Calculated properties

r2SCAN + SOC predicts that Rb₂CuAuBr₂Cl₄ [#139] has a spin splitting ΔEVB of 0.00 meV, a k-linear spin-splitting coefficient of the valence band of 0.00 eV Å, a conduction-band spin splitting Δc of 0.00 meV and a spin-splitting parameter α of the conduction band of 0.00 eV Å.
r²SCAN predicts that Ti₃WCo₂ [#123] has a Co atomic magnetic moment μ(Co) of 1.34 Bohr magnetons.
r²SCAN gives Mg₂Pt₅In [#55] a Drude plasma energy ħΩ_p of 3.79 eV, an rms band velocity at the Fermi level of 4.80 ×10⁵ m/s, an interconnect figure of merit ρλ of 18.7 ×10⁻¹⁶ Ω m², a lowest plasma frequency ωp of 3.74 eV, a largest principal plasma frequency of 3.87 eV and a resistivity–mean free path product along the best axis of 17.5 ×10⁻¹⁶ Ω m².
r2SCAN+rVV10 gives C11H13N2O5PZn [P21] a shear modulus μ of 7.6 GPa, an E of 20.1 GPa, a Poisson's ratio of 0.32, a crystallographic density Dx of 1.84 g/cm^3, a bulk modulus −V(∂P/∂V) of 18.4 GPa and a Ranganathan–Ostoja-Starzewski anisotropy index of 4.5.
r²SCAN predicts that LiNiPa₂S₅ [#36] has an average Li Bader charge of 0.90 e, an average Ni Bader charge of 0.33 e, an average Pa Bader charge of 2.15 e and an average S Bader charge of -1.11 e.
r2SCAN+rVV10 predicts that Ba3Au2Bi4 [C2/m] has a mean Ba Bader volume of 29.5 Å³, a mean Au Bader volume of 32.3 Å³ and a mean Bi Bader volume of 39.8 Å³.
r2SCAN+rVV10 predicts that C₇H₁₅B₁₀CoS₂ [#2] has a magnetization M of 0.03 μ_B/atom.
HSE06 gives Na4NiRhO6 [C2] a size of the largest magnetic moment inside any nickel atomic sphere of 1.07 Bohr magnetons, a size of the largest magnetic moment inside any rhodium atomic sphere of 0.98 Bohr magnetons and a size of the largest magnetic moment inside any oxygen atomic sphere of 0.21 Bohr magnetons.
r²SCAN gives SrPtUO6 [P-31c] an EFG Vzz (O) of 11.1 ×10²¹ V/m², a quadrupole asymmetry parameter for oxygen of 0.26, an O quadrupolar coupling magnitude of 6.87 MHz and a highest zero-field quadrupole resonance frequency of the O nuclei of 2.03 MHz.
HSE06 gives dittmarite-type NH₄CoPO₄·H₂O a calculated min. direct gap of 4.64 eV.
r²SCAN gives Ca3Pd4Si4 [I-43m] an EFG Vzz (Ca) of -5.39 ×10²¹ V/m², a quadrupole asymmetry parameter for calcium of 0.00, a Ca quadrupolar coupling magnitude of 5.31 MHz, a highest zero-field quadrupole resonance frequency of the Ca nuclei of 1.14 MHz, an EFG Vzz (Pd) of 0.92 ×10²¹ V/m² and a quadrupole asymmetry parameter for palladium of 0.00.
r²SCAN gives BaSrCaSeO₆ [#216] a single-crystal elastic constant C11 of 246 GPa, a single-crystal elastic constant C12 of 67.0 GPa and a single-crystal elastic constant C44 of 60.1 GPa.